Calculated properties

ordered Hf0.5Zr0.5GeO4 (Pmmm) by GGA-PBE -> mean atomic volume 11.5 A^3/atom
Ca2Cu (Pnma), +1.2% uniaxial strain along [100] by PET-OMat-S (machine-learned potential) -> energy relative to the unstrained structure 0.366 meV/atom, applied uniaxial stress (σ > 0 for tension) 0.328 GPa
SrPbTi2O6 (P4/mmm), -2.4% biaxial strain in the (001) plane by PET-OMAD-S (machine-learned potential) -> mean atomic volume 11.5 A^3/atom
La2CoHfO6 (P4/mmm) by GGA-PBEsol (remark: doubtful) -> largest on-site spin moment 0.458 μB